Simulation summary

Compound, Space group, Case, Theory, Result
monoclinic Cu4PbSrO6, No. 12, "-4.5% uniaxial strain along [100], other dimensions held", DFT (r2SCAN), nearest-neighbor distance averaged over all atoms 1.997 angstrom; shortest Sr–neighbor distance in the first coordination shell 2.585 angstrom; maximum first-shell Sr–neighbour separation r_max 2.611 angstrom
VAu3, Pm-3m, -, PET-OMat-S (machine-learned potential), volume 17.5 Å³ per atom
B2 GaCo, -, -0.75% biaxial strain in the (111) plane, hybrid DFT (HSE06), theoretical bandgap energy 0.00 eV
tetragonal Ba5P2OSe, No. 123, -, WC, theoretical bandgap energy 0.55 eV
orthorhombic ordered In0.5Ga0.5P0.5As0.5, No. 25, -1.6% biaxial strain in the (001) plane, DFT (r2SCAN), theoretical lowest direct bandgap 0.783 eV
AlIn5P4Sb2, Cm, -, HSE12s, theoretical bandgap energy 0.64 eV
Xe, P63/mmc, at 3 GPa, r2SCAN+D3(BJ), directionally averaged hole effective mass (harmonic mean) 0.986 m0
tetragonal ordered Sr0.5Ca0.5NbO3, No. 121, -, DFT (r2SCAN), volume 12.8 Å³ per atom